Simulation summary

Within HSE06, BaAgCuSe2 in Cmme (remark: doubtful: the cell is unstable against strain in DFT) is found to have a bulk modulus B0 of 46 GPa.
Hf2AgCuK2Se6 in Amm2 was studied in SevenNet-0 (machine-learned potential), where its bulk modulus B0 equals 28 GPa.